{"compound": "ScIn₂GaO₆", "space_group": "R3", "method": "rSCAN", "remark": "doubtful: it includes the strain energy of another functional's geometry", "energy of mixing from ScIn3O6 and ScGa3O6 in the R3 structure [meV/atom]": 13.41}